The (10-10) surface of V2Ru in P-3m1 (10.9 Å film) was studied in HSE, where its calculated electronic band gap equals 0.0 eV.
Within GGA-PBEsol, the (311) surface of Ni3Si in Pm-3m (7.3 Å film) is found to have a calculated electronic band gap of 0.0 eV. As measured, bulk Ni3Si (Pm-3m) has a band gap of 0 eV (metallic, no gap).
A (11-20) slab of IrPtTi in P6_3/mmc, no. 194 (8.7 Å film) was studied in r2SCAN+D3(BJ)-ATM+SOC, where its calculated electronic band gap equals 0.0 eV.
Within HSE, a (100) slab of Ag2Au2Sr in I4/mmm, no. 139 (8.3 Å film) is found to have a calculated electronic band gap of 0.0 eV.
A (100) slab of KMnTe2 in I-4m2, no. 119 (4.3 Å film) was studied in HSE, where its calculated electronic band gap equals 0.0 eV.
Within HSE, a (100) slab of Br2Cl4Cs2Hf in C2/m, no. 12 (19.1 Å film) is found to have a calculated electronic band gap of 5.0 eV.
A (001) slab of FO3PSr in P2_1/c, no. 14 (6.9 Å film) was studied in HSE, where its calculated electronic band gap equals 6.6 eV.
CaGa2N4Si in I-42m, no. 121 was studied in GW (G0W0@r2SCAN), where its calculated electronic band gap equals 3.2 eV.
CsH6KSi in F-43m, no. 216 was studied in PBEsol+D3(BJ), where its calculated electronic band gap equals 2.0 eV.
Within HSE, a (100) slab of CsCuF3 in P4/mbm, no. 127 (12.9 Å film) is found to have a calculated electronic band gap of 3.7 eV.
Within r²SCAN, a (110) slab of NaO in Cmce, no. 64 (6.4 Å film) is found to have a calculated electronic band gap of 2.5 eV.
A (100) slab of Hf2N2Se in Immm, no. 71 (3.6 Å film) was studied in HLE16, where its calculated electronic band gap equals 2.1 eV.